Within DFT (r2SCAN), Ag2NbSbO6 (R3, #146) is found to have a net moment of 0.00 μB per atom.

NdCoSb2 (P4/nmm) was studied in DFT (r2SCAN), where its density equals 7.82 g/cm³, its energy above competing phases equals 87 meV/atom and its states at Fermi level equals 0.38 per eV per atom.

A (110)-oriented surface of Cs4Na4Sb (I4/m, #87) was studied in DFT (r2SCAN), where its work function equals 1.84 eV.

Within DFT (r2SCAN), Ba4Y3AgAl4O15 (P3m1, #156) is found to have an energy of formation of -3.22 eV per atom.